{"formula": "Nb₄Ni₃Rh", "sg": "Pmmm", "xc": "r²SCAN+rVV10", "formation energy [eV per atom]": -0.22}
{"formula": "FeCd₂Al₃Ga₃", "sg": "P6̄2m", "xc": "MS-B86bl", "remark": "doubtful: it includes the strain energy of another functional's geometry", "formation energy [eV per atom]": 0.02}